potassium triiodide (KI3) [R-3m] / PBE / density 2.77 g/cm³ / energy above competing phases 2 meV/atom / cohesive energy 1.96 eV/atom
BaAg2As2 [I4/mmm] / HSE06 / formation energy -0.57 eV per atom
SrBiCuTe3 [Cmcm] / r2SCAN+rVV10 / formation energy -0.75 eV per atom
W2KrTe4 [P-3m1] / r2SCAN+rVV10 / formation energy -0.07 eV per atom
sodium thioantimonite (Na3SbS3) [R3m] / PBEsol / computed band gap 2.60 eV
vanadium phosphorus trisulfide (VPS3) [R-3] / r2SCAN+rVV10 / formation energy -0.79 eV per atom
U3Ni3Sb4 [I-43d] / PBE / density 11.00 g/cm³ / energy above competing phases -103 meV/atom / cohesive energy 4.82 eV/atom / states at Fermi level 1.87 per eV per atom
barium hexafluorophosphate (Ba(PF6)2) [P-421m] / r2SCAN+rVV10 / magnetic moment 0.00 μB per atom
InAlSb2 [I-42d] / r²SCAN / density 4.98 g/cm³ / energy above competing phases 1 meV/atom / cohesive energy 3.03 eV/atom
Fe2SiO6 [P312] / r2SCAN+U / computed least direct gap 1.24 eV
K2CuAuCl6 [P21/c] / r2SCAN+rVV10 / formation energy -1.32 eV per atom
Sc2Sn3I8Br4 [P2] / r2SCAN+rVV10 / magnetic moment 0.00 μB per atom
Li2RhAl [F-43m] / r²SCAN / bulk modulus 87 GPa
Ra2BaCl6 [P-62m] / r2SCAN+rVV10 / formation energy -2.99 eV per atom
PbPtF4 [I4/mcm] / r²SCAN / shear modulus 14 GPa / Young's modulus 38 GPa
NiCoTe4 [P2/m] / r2SCAN+rVV10 / magnetic moment 0.00 μB per atom
K2CrCl4F [P4/mmm] / r2SCAN+U / formation energy -2.14 eV per atom
CaAlGeH [P3m1] / PBE / density 3.26 g/cm³ / energy above competing phases 1 meV/atom / cohesive energy 3.29 eV/atom
gamma-sodium tetrafluoroberyllate [Pnma] / r2SCAN+rVV10 / density 2.59 g/cm³ / energy above competing phases -23 meV/atom / cohesive energy 4.65 eV/atom; vs lab value: density 2.47 g/cm³ (orthorhombic, 298 K)
NaCuMn2O6 [P63/mcm] / r2SCAN+rVV10 / computed band gap 1.61 eV
RbAgPdF6 [F-43m] / HSE06 / computed least direct gap 2.27 eV
SiH5F3 [P1] / r2SCAN+D3 / volume 11.7 Å³ per atom
Ti2FeRu [Fm-3m] / r²SCAN / density 7.71 g/cm³ / energy above competing phases 21 meV/atom / cohesive energy 5.60 eV/atom / states at Fermi level 0.21 per eV per atom
Sr2CoO3Br [P21/m] / r2SCAN+U+rVV10 / density 5.19 g/cm³